Simulation summary

At the r2SCAN meta-GGA level, orthorhombic AgTlSe [Pnma] shows an elastic Debye temperature of 140.9 K.

At the r2SCAN meta-GGA level, cubic TiCuCoAl [F-43m] (remark: doubtful: a missing or small moment may come from starting with too little spin, or none) shows a density of states within about 0.2 eV of the Fermi level of 0.855 states/eV per atom and a mean Fermi velocity of 2.575 10⁵ m/s.

According to GFN1-xTB (tight binding), Zr2WS2Se4 [P3m1] (remark: doubtful: it relaxed to a cell whose proportions differ from the given one's by over 8%) has a calculated band gap of 0.00 eV.

According to HSE06 hybrid DFT, orthorhombic Sc2Se2Te [Immm] has a calculated band gap of 1.43 eV.

According to DFT (PBEsol), Nb2C [P-3m1] (+2.4% biaxial strain in the (10-10) plane, other dimensions held) has a density of states within about 0.2 eV of the Fermi level of 0.485 states/eV per atom, a mean Fermi velocity of 2.809 10⁵ m/s, an energy relative to the unstrained cell of 25.75 meV/atom and a mean in-plane stress, positive in tension of 11.76 GPa.

At the DFT-LDA level, trigonal Hf3MoC2Si2 [P3m1] shows a density of states within about 0.2 eV of the Fermi level of 0.339 states/eV per atom.

At the DFT-LDA level, TlAlPAs [Cc] shows a volume of 24.2 Å³/atom.

According to HSE06+D3(BJ), Zr2S4Br3Cl [P1] has a calculated band gap of 2.26 eV.

At the TM level, trigonal La2LuO3 [P-3m1] shows a volume of 15.5 Å³/atom.

According to r2SCAN meta-GGA, orthorhombic TiV3Rh2Pt2 [Fmmm] has a mean distance from Ti to its 12 nearest neighbours of 2.705 Å.

At the rev-vdW-DF2 level, rhombohedral Sb4Se3 [R-3m] (uniaxially strained by +2% along [1-100]) shows a volume of 29.4 Å³/atom.

According to HSE06+D3, monoclinic Al2S2ClBr [Cm] (biaxially strained by +2.4% in the (010) plane) has a lattice constant a of 14.47 Å, a lattice constant b of 3.663 Å, a lattice constant c of 6.898 Å, a density of 2.319 g/cm³, a mean distance to the nearest neighbour of 2.206 Å and a shortest distance from Br to its first shell of neighbours of 2.241 Å.